- U2Ti in P6/mmm, (0001) surface, ending in 2 U over Ti: r2SCAN meta-GGA work function 3.42 eV
- monoclinic ordered Hf0.5Zr0.5O2 in Pc, aluminum–magnesium defect pair (Al_Hf–Mg_Hf), alloy in an ordered configuration: PBE0 (remark: the host may rearrange around Al_Hf–Mg_Hf(0); the host may rearrange around Mg_Hf(0)) binding energy (positive if they attract) (Al_Hf(0) + Mg_Hf(0) → Al_Hf–Mg_Hf(0)) 1.50 eV
- orthorhombic AuBaFS in Cmme, lanthanum on the barium site (La_Ba), in the growth regime where the defect forms most readily: r2SCAN with HSE06 band edges (remark: further charges may be stable) formation energy with Fermi level in mid gap 1.06 eV
- orthorhombic O2Se(010) surface in P212121, Se termination above O, from the bulk band edges: HSE06 hybrid DFT electron affinity 2.77 eV
- monoclinic GaInO4Zn in P2/m, magnesium–vacancy defect pair (Mg_Zn–V_O), alloy in an ordered configuration: r2SCAN meta-GGA metastable transition level above valence band (+2/+1) 1.60 eV, metastable transition level above valence band (+1/0) 1.48 eV
- VO(AsO4) in Pnma, (100) surface, ending in O over O2As: r2SCAN meta-GGA surface energy 0.56 J/m²
- Ca2Nb2O7 in Cmc21, (010) surface, ending in O over Ca and O, from the bulk band edges: r2SCAN meta-GGA ionization energy 6.97 eV
- tetragonal AgCuIn2S4(102) surface in I-42m, S termination above AgCuIn2S2, from the bulk band edges: r2SCAN meta-GGA electron affinity 5.08 eV